Na2PbMnP2O8 (space group #164) by SevenNet-l3i5 (machine-learned potential) → elastic constant C11 121.4 GPa, elastic constant C12 77.01 GPa, elastic constant C13 55.05 GPa, elastic constant C33 105.9 GPa, elastic constant C44 15.38 GPa
ZrSn2S6 (space group #148) by HSE06+D3(BJ) → calculated band gap 1.25 eV
BaCo3O4 (space group #65) by PBEsol → net magnetic moment 0.52 μB per atom
Y4IrO3 (space group Cmmm) by r²SCAN → density of states within about 0.2 eV of the Fermi level 0.591 states/eV per atom